Compound; Symmetry; Case; Functional; Ionization potential [eV]
Cd3Zn2S2Te3; R3m; (11-20) surface, 6.4 Å film; DFT (LDA); 5.6
ordered Ga₀.₈Al₀.₂As; #82; (100) facet, 18.0 Å thin film; hybrid DFT (HSE06); 4.7